r2SCAN meta-GGA predicts that TiSi2Se6 in P-31m has a density of states within about 0.2 eV of the Fermi level of 0.215 states/eV per atom.
WC gives YTaGa in P4/nmm (on the lattice of ScTaGa) a density of states within about 0.2 eV of the Fermi level of 0.836 states/eV per atom.
DFT-LDA predicts that WV2C3 in Amm2 has a density of states within about 0.2 eV of the Fermi level of 0.858 states/eV per atom and a largest spin moment on one atom of 0.000 μB.
vdW-DF-cx predicts that CuNb₅ in Cmmm, #65 has a density of states within about 0.2 eV of the Fermi level of 1.062 states/eV per atom.